{"compound": "previously adsorbate-free (10-10) face of AlN loaded with 6.5 HCl per square nanometer", "system": "0.93 nm² cell", "method": "r2SCAN+rVV10", "mean net atomic charge (Bader) of added Cl with 1 Al neighbours [e]": -0.82, "d_Cl-Al (avg.), added Cl bound to 1 Al [Å]": 2.115}
{"compound": "rearranged OH-terminated amorphous Al2O3 with 1.8 OH/nm² replaced by Br", "system": "1.11 nm² cell", "method": "r2SCAN+rVV10", "remark": "a rebuilt layer, which a real surface needn't reach; one patch of a glass that a learned potential made", "mean net atomic charge (Bader) of added Br with 1 Al neighbours [e]": -0.80, "d_Br-Al (avg.), added Br bound to 1 Al [Å]": 2.326}
{"compound": "previously adsorbate-free (110) face of InP loaded with 6.1 HF per square nanometer", "system": "1.47 nm² cell", "method": "r2SCAN+rVV10", "mean net atomic charge (Bader) of added H with 1 P neighbours [e]": -0.44, "d_H-P (avg.), added H bound to 1 P [Å]": 1.414}
{"compound": "HCl/SnO2(110) (rutile, 1.6 molecules nm⁻² adsorbed on the clean surface)", "system": "1.29 nm² cell", "method": "r2SCAN+rVV10", "remark": "sensitive to the slab's thickness", "mean net atomic charge (Bader) of added H with 1 O neighbours [e]": 0.63, "d_H-O (avg.), added H bound to 1 O [Å]": 0.972}
{"compound": "HBr-dosed m-ZrO2(-111), initially clean, at an uptake of 0.8 HBr nm⁻²", "system": "1.33 nm² cell", "method": "r2SCAN+rVV10", "mean net atomic charge (Bader) of added H with 1 O neighbours [e]": 0.60, "d_H-O (avg.), added H bound to 1 O [Å]": 0.966}
{"compound": "ruthenium (0001) surface, bare before adsorption, with 11.9 × 10¹⁴ F atoms/cm² adsorbed", "system": "0.76 nm² cell", "method": "r2SCAN+rVV10", "mean net atomic charge (Bader) of added F with 1 Ru neighbours [e]": -0.56, "d_F-Ru (avg.), added F bound to 1 Ru [Å]": 1.893}
{"compound": "aluminum (111) surface, bare before adsorption, with 29.0 × 10¹⁴ H atoms/cm² adsorbed", "system": "0.83 nm² cell", "method": "r2SCAN+rVV10", "remark": "a rebuilt layer, which a real surface needn't reach", "average Bader charge of added H bonded to 2 Al, at least one of which lies more than 0.6 Å above it [e]": -0.82, "mean bond length d_H–Al of an added H atom bound to 2 Al with at least one of them over 0.6 Å higher than itself [Å]": 1.751}
{"compound": "initially bare NiAl(110), after adsorbing 4.3 O per nm²", "system": "0.92 nm² cell", "method": "r2SCAN+rVV10", "mean Bader charge (added O bonded to 2 Al and 1 Ni) [e]": -1.57, "mean O-Ni bond length (added O bonded to 2 Al and 1 Ni) [Å]": 1.920, "mean O-Al bond length (added O bonded to 2 Al and 1 Ni) [Å]": 1.776}
{"compound": "molybdenum (100) surface, bare before adsorption, with 10.1 × 10¹⁴ N atoms/cm² adsorbed", "system": "0.79 nm² cell", "method": "r2SCAN+rVV10", "remark": "a rebuilt layer, which a real surface needn't reach; r2SCAN+rVV10's magnetism here may be an artefact", "mean net atomic charge (Bader) of added N with 5 Mo neighbours [e]": -1.46, "d_N-Mo (avg.), added N bound to 5 Mo [Å]": 2.203}
{"compound": "initially bare Si(100), with buckled dimers (p(2×2)), after adsorbing 3.4 HF per nm²", "system": "1.18 nm² cell", "method": "r2SCAN+rVV10", "mean net atomic charge (Bader) of added H with 1 Si neighbours [e]": -0.65, "d_H-Si (avg.), added H bound to 1 Si [Å]": 1.490}
{"compound": "β-Si3N4(10-10) with 1.5 HCl/nm² adsorbed on the bare surface", "system": "1.32 nm² cell", "method": "r2SCAN+rVV10", "remark": "a rebuilt layer, which a real surface needn't reach", "mean net atomic charge (Bader) of added Cl with 1 Si neighbours [e]": -0.79, "d_Cl-Si (avg.), added Cl bound to 1 Si [Å]": 2.041}
{"compound": "amorphous HfO2 with 6.7 × 10¹⁴ OH cm⁻² originally, after conversion of 0.8 × 10¹⁴ cm⁻² of them to Cl", "system": "1.20 nm² cell", "method": "r2SCAN+rVV10", "remark": "one patch of a glass that a learned potential made", "mean net atomic charge (Bader) of added Cl with 1 Hf neighbours [e]": -0.73, "d_Cl-Hf (avg.), added Cl bound to 1 Hf [Å]": 2.503}
{"compound": "a rearranged form of amorphous SiO2 with F, after adsorbing 5.5 HF per nm²", "system": "1.45 nm² cell", "method": "r2SCAN+rVV10", "remark": "a rebuilt layer, which a real surface needn't reach; one patch of a glass that a learned potential made", "mean net atomic charge (Bader) of added H with 1 O neighbours [e]": 0.63, "d_H-O (avg.), added H bound to 1 O [Å]": 0.974}
{"compound": "originally adsorbate-free (111) facet of bixbyite In2O3 after an uptake of 5.1 HCl per nm²", "system": "1.78 nm² cell", "method": "r2SCAN+rVV10", "remark": "a rebuilt layer, which a real surface needn't reach", "mean net atomic charge (Bader) of added H with 1 O neighbours [e]": 0.61, "d_H-O (avg.), added H bound to 1 O [Å]": 0.978}
{"compound": "initially bare Ni(111), after adsorbing 4.8 Cl per nm²", "system": "0.62 nm² cell", "method": "r2SCAN+rVV10", "remark": "its electronic state is in doubt", "average Bader charge of added Cl at an fcc hollow site, bonded to 3 Ni [e]": -0.51, "mean chlorine–nickel bond length for added chlorine bound to 3 nickel atoms in a face-centered cubic hollow site [Å]": 2.305}
{"compound": "initially bare Ge(100), with buckled dimers (p(2×2)), after adsorbing 3.1 HBr per nm²", "system": "1.28 nm² cell", "method": "r2SCAN+rVV10", "mean net atomic charge (Bader) of added H with 1 Ge neighbours [e]": -0.26, "d_H-Ge (avg.), added H bound to 1 Ge [Å]": 1.530}
{"compound": "iridium (100) surface, bare before adsorption, with 13.6 × 10¹⁴ H atoms/cm² adsorbed", "system": "1.18 nm² cell", "method": "r2SCAN+rVV10", "mean net atomic charge (Bader) of added H with 2 Ir neighbours [e]": -0.14, "d_H-Ir (avg.), added H bound to 2 Ir [Å]": 1.786}
{"compound": "initially bare Ag(100), after adsorbing 12.0 Br per nm²", "system": "1.33 nm² cell", "method": "r2SCAN+rVV10", "remark": "a rebuilt layer, which a real surface needn't reach", "mean net atomic charge (Bader) of added Br with 4 Ag neighbours [e]": -0.48, "d_Br-Ag (avg.), added Br bound to 4 Ag [Å]": 2.765}
{"compound": "hydroxylated anatase TiO2(001) with 4.7 × 10¹⁴ terminal OH cm⁻² and 3.1 × 10¹⁴ adsorbed HF cm⁻²", "system": "1.28 nm² cell", "method": "r2SCAN+rVV10", "mean net atomic charge (Bader) of added F with 1 Ti neighbours [e]": -0.68, "d_F-Ti (avg.), added F bound to 1 Ti [Å]": 1.810}
{"compound": "bare RuAl(110) following hydrogen adsorption, 8.0 × 10¹⁴ cm⁻² H added", "system": "1.00 nm² cell", "method": "r2SCAN+rVV10", "remark": "r2SCAN+rVV10's magnetism here may be an artefact", "mean Bader charge (added H bonded to 1 Al and 2 Ru) [e]": -0.42, "mean H-Ru bond length (added H bonded to 1 Al and 2 Ru) [Å]": 1.826, "mean H-Al bond length (added H bonded to 1 Al and 2 Ru) [Å]": 1.976}
{"compound": "Si0.5Ge0.5(100), with OH on each dimer's Si and H on its Ge, on alternate sides of the row, after replacing 3.3 OH per nm² by F", "system": "1.23 nm² cell", "method": "r2SCAN+rVV10", "remark": "one random arrangement of the alloy", "mean net atomic charge (Bader) of added F with 1 Si neighbours [e]": -0.88, "d_F-Si (avg.), added F bound to 1 Si [Å]": 1.609}
{"compound": "O-adsorbed cubic TaN(100) (θ = 1.3 O/nm², initially adsorbate-free surface)", "system": "0.77 nm² cell", "method": "r2SCAN+rVV10", "remark": "a rebuilt layer, which a real surface needn't reach; the starting surface has a lower form", "mean net atomic charge (Bader) of added O with 1 Ta neighbours [e]": -0.98, "d_O-Ta (avg.), added O bound to 1 Ta [Å]": 1.720}
{"compound": "platinum (111) surface, bare before adsorption, with 5.0 × 10¹⁴ Cl atoms/cm² adsorbed", "system": "0.80 nm² cell", "method": "r2SCAN+rVV10", "remark": "r2SCAN+rVV10's magnetism here may be an artefact", "mean net atomic charge (Bader) of added Cl with 2 Pt neighbours [e]": -0.32, "d_Cl-Pt (avg.), added Cl bound to 2 Pt [Å]": 2.409}
{"compound": "rearranged OH-terminated amorphous InGaZnO4 with 1.7 OH/nm² replaced by F", "system": "1.16 nm² cell", "method": "r2SCAN+rVV10", "remark": "one patch of a glass that a learned potential made", "mean net atomic charge (Bader) of added F with 1 Ga neighbours [e]": -0.76, "d_F-Ga (avg.), added F bound to 1 Ga [Å]": 1.771}
{"compound": "copper (110) surface, bare before adsorption, with 2.8 × 10¹⁴ Cl atoms/cm² adsorbed", "system": "0.72 nm² cell", "method": "r2SCAN+rVV10", "mean net atomic charge (Bader) of added Cl with 2 Cu neighbours [e]": -0.54, "d_Cl-Cu (avg.), added Cl bound to 2 Cu [Å]": 2.228}
{"compound": "hydroxylated (0001) surface of wurtzite ZnO, bearing 5.6 bridging OH per nm², after uptake of 3.7 HCl per nm²", "system": "1.08 nm² cell", "method": "r2SCAN+rVV10", "remark": "a rebuilt layer, which a real surface needn't reach; the polar slab has an unscreened field", "mean net atomic charge (Bader) of added H with 1 O neighbours [e]": 0.64, "d_H-O (avg.), added H bound to 1 O [Å]": 0.997}
{"compound": "initially bare Rh(100), after adsorbing 10.5 O per nm²", "system": "1.15 nm² cell", "method": "r2SCAN+rVV10", "remark": "a rebuilt layer, which a real surface needn't reach; its electronic state is in doubt", "mean net atomic charge (Bader) of added O with 3 Rh neighbours [e]": -0.76, "d_O-Rh (avg.), added O bound to 3 Rh [Å]": 1.981}
{"compound": "rearranged bare (010) surface of β-Ga2O3 after bromine replaces 0.7 oxygen atoms per square nanometer in a ratio of 2 Br to one O", "system": "1.37 nm² cell", "method": "r2SCAN+rVV10", "remark": "a rebuilt layer, which a real surface needn't reach", "mean net atomic charge (Bader) of added Br with 2 Ga neighbours [e]": -0.49, "d_Br-Ga (avg.), added Br bound to 2 Ga [Å]": 2.509}
{"compound": "initially bare GaN(10-10), after adsorbing 1.0 HCl per nm²", "system": "0.99 nm² cell", "method": "r2SCAN+rVV10", "mean net atomic charge (Bader) of added Cl with 1 Ga neighbours [e]": -0.64, "d_Cl-Ga (avg.), added Cl bound to 1 Ga [Å]": 2.167}